Calculated properties

GGA-PBEsol run on ZrO2:Zn (Pca2₁, 9.38% cation-site substitution, 4.69% of O sites vacant for charge balance), stress-free, Zr29Zn3O61 SQS supercell, one configuration finished: mean static dielectric constant at fixed strain = 25.8, static dielectric constant along the long a axis at fixed strain = 23.0, ε22^S (static) = 26.4, ε33^S (static, polar axis c) = 27.9
r²SCAN run on P42/nmc-phase Hf0.5Zr0.5O2 whose cation sites are 3.12% Ba and whose O sites are 1.56% vacant, the vacancies compensating the dopant, epitaxially strained to the (001) plane of the polar phase at 0% biaxial strain, in its own lowest-energy orientation, single Zr16Hf15BaO63 SQS (remark: the same calculation in r2SCAN+rVV10 missed its lab check; the tetragonal cell is distorted, and is tetragonal only on average) finished: mean static dielectric constant at fixed strain = 36.0, static κ normal to the film at fixed strain, in-plane fourfold axis = 37.4, smallest principal component of the clamped static dielectric tensor = 30.7, second-largest principal static permittivity at constant strain = 37.9, largest principal low-frequency dielectric constant, clamped (fixed strain) = 39.3
LDA run on perovskite CaTiO3 with 2 Hf for Ti in 8 formula units, one quasi-random cell, stress-free, space group P21, pseudocubic axes a ≤ b ≤ c, single domain at 0 K and fixed strain (remark: the same calculation in r2SCAN+rVV10 missed its lab check; functionals disagree over twofold along one direction; r2SCAN+rVV10 overestimates undoped CaTiO3's permittivity) finished: average total (electronic + ionic) dielectric constant = 129, static k-value in the a direction = 191, static permittivity in the b direction = 81.4, static dielectric tensor component εcc = 115
r²SCAN run on P42/nmc-phase ZrO2 whose cation sites are 6.25% Ga and whose O sites are 1.56% vacant, the vacancies compensating the dopant, stress-free, Zr30Ga2O63 SQS supercell, one configuration (remark: the same calculation in r2SCAN+rVV10 missed its lab check) finished: mean static dielectric constant at fixed strain = 46.9, smallest principal component of the clamped static dielectric tensor = 19.0, second-largest principal static permittivity at constant strain = 54.5, largest principal low-frequency dielectric constant, clamped (fixed strain) = 67.1
HSE run on polar orthorhombic (space group No. 29) ZrO2 with La on 6.25% of cation sites, compensating V_O on 1.56% and uncompensated V_O on 1.56% of O sites, stress-free, Zr30La2O62 SQS supercell, one configuration (remark: not checked against measurements) finished: mean static dielectric constant at fixed strain = 26.5, ⟨ε∞⟩ = 4.91, static dielectric constant along the long a axis at fixed strain = 22.0, ε22^S (static) = 27.7, ε33^S (static, polar axis c) = 29.7
GGA-PBEsol run on tetragonal (P42/nmc) ZrO2 with Al on 6.25% of the cation sites and W on 3.12% of the cation sites, stress-free, one quasi-random Zr29Al2WO64 cell (remark: the same calculation in r2SCAN+rVV10 missed its lab check; the tetragonal cell is distorted, and is tetragonal only on average) finished: mean static dielectric constant at fixed strain = 42.5, smallest principal component of the clamped static dielectric tensor = 19.9, second-largest principal static permittivity at constant strain = 44.3, largest principal low-frequency dielectric constant, clamped (fixed strain) = 63.1
r²SCAN run on Al-doped monoclinic Hf0.5Zr0.5O2 (P21/c) with Al on 6.25% of cation sites and charge-compensating vacancies on 1.56% of O sites, epitaxially strained to the (111) plane of the polar phase at -2% biaxial strain, in its own lowest-energy orientation, single Hf15Zr15Al2O63 SQS (remark: not checked against measurements; the monoclinic phase is strongly distorted) finished: mean static dielectric constant at fixed strain = 21.4, static relative permittivity perpendicular to the film, strain fixed, long axis ~55° and twofold axis ~55° from the normal, normal in its acute angle = 19.4, ⟨ε∞⟩ = 4.60, smallest principal component of the clamped static dielectric tensor = 15.6, second-largest principal static permittivity at constant strain = 20.9, largest principal low-frequency dielectric constant, clamped (fixed strain) = 27.6
HSE run on HfO2 in the polar orthorhombic phase (space group Pca2_1, No. 29) with uncompensated V_O on 4.69% of O sites, Hf32O61 periodic cell, no epitaxial constraint, relaxed lattice (remark: not checked against measurements) finished: mean static dielectric constant at fixed strain = 21.1, ⟨ε∞⟩ = 4.94, static dielectric constant along the long a axis at fixed strain = 19.0, ε22^S (static) = 22.8, ε33^S (static, polar axis c) = 21.5
r2SCAN+rVV10 run on monoclinic (P21/c) HfO2 with Gd on 6.25% of the cation sites, Si on 3.12% of the cation sites and compensating vacancies on 1.56% of the O sites, stress-free, one quasi-random Hf29Gd2SiO63 cell finished: mean static dielectric constant at fixed strain = 17.4, smallest principal component of the clamped static dielectric tensor = 14.7, second-largest principal static permittivity at constant strain = 17.6, largest principal low-frequency dielectric constant, clamped (fixed strain) = 19.9
r2SCAN+rVV10 run on P42/nmc ZrO2 containing 3.12 cation% Sn and non-compensating O vacancies on 3.12% of the O sublattice, stress-free, Zr31SnO62 SQS supercell, one configuration (remark: this method missed its lab check) finished: mean static dielectric constant at fixed strain = 46.0, smallest principal component of the clamped static dielectric tensor = 19.8, second-largest principal static permittivity at constant strain = 55.1, largest principal low-frequency dielectric constant, clamped (fixed strain) = 63.2
r²SCAN run on polar orthorhombic HfO2 with Te substituting for 12.5% of the cations, stress-free, Hf28Te4O64 SQS supercell, one configuration finished: mean static dielectric constant at fixed strain = 26.9, static dielectric constant along the long a axis at fixed strain = 29.3, ε22^S (static) = 27.1, ε33^S (static, polar axis c) = 24.3
r2SCAN+rVV10 run on polar orthorhombic (Pca21) ZrO2 with Ba on 6.25% of the cation sites and compensating vacancies on 3.12% of the O sites, (001) film at 0% biaxial strain, one quasi-random Zr30Ba2O62 cell (remark: not checked against measurements) finished: mean static dielectric constant at fixed strain = 25.9, film k value (static, out-of-plane, fixed strain) = 29.1, ⟨ε∞⟩ = 4.98, static dielectric constant along the long a axis at fixed strain = 22.7, ε22^S (static) = 25.7, ε33^S (static, polar axis c) = 29.1
r2SCAN+rVV10 run on monoclinic (P21/c) ZrO2 with Y on 6.25% of the cation sites and compensating vacancies on 1.56% of the O sites, with the dopants filling adjacent cation planes in turn, normal to the polar phase's c axis, stress-free, Zr30Y2O63 cell finished: mean static dielectric constant at fixed strain = 19.3, ⟨ε∞⟩ = 4.79, smallest principal component of the clamped static dielectric tensor = 16.2, second-largest principal static permittivity at constant strain = 20.0, largest principal low-frequency dielectric constant, clamped (fixed strain) = 21.7
GGA-PBEsol run on polar orthorhombic (Pca21) HfO2 with La on 6.25% of the cation sites and compensating vacancies on 1.56% of the O sites, (111) film at +2% biaxial strain, one quasi-random Hf30La2O63 cell (remark: not checked against measurements) finished: mean static dielectric constant at fixed strain = 27.0, film k value (static, out-of-plane, fixed strain) = 25.1, ⟨ε∞⟩ = 5.09, static dielectric constant along the long a axis at fixed strain = 22.6, ε22^S (static) = 28.4, ε33^S (static, polar axis c) = 29.9
r²SCAN run on monoclinic (P21/c) HfO2 with La on 6.25% of the cation sites and compensating vacancies on 1.56% of the O sites, stress-free, one quasi-random Hf30La2O63 cell finished: mean static dielectric constant at fixed strain = 18.5, smallest principal component of the clamped static dielectric tensor = 15.6, second-largest principal static permittivity at constant strain = 19.4, largest principal low-frequency dielectric constant, clamped (fixed strain) = 20.7
GGA-PBEsol run on P42/nmc-phase ZrO2 whose cation sites are 3.12% Co and whose O sites are 1.56% vacant, the vacancies compensating the dopant, stress-free, Zr31CoO63 SQS supercell, one configuration (remark: the same calculation in r2SCAN+rVV10 missed its lab check) finished: mean static dielectric constant at fixed strain = 50.3, smallest principal component of the clamped static dielectric tensor = 20.6, second-largest principal static permittivity at constant strain = 64.0, largest principal low-frequency dielectric constant, clamped (fixed strain) = 66.3